Calculated properties

Au4H4Se3S [Cm]; rev-vdW-DF2 (remark: doubtful: it includes the strain energy of another functional's geometry); alloy formation enthalpy from the Aem2 parent compounds AuHS and AuHSe: 6.301 meV/atom